DFT results

Mg2Ta2O7 (P-1) / DFT (r2SCAN) / CBM effective mass 1.50 m_e